We ran WC on half-Heusler ScPtSb and found that its volume is 21.2 A^3/atom.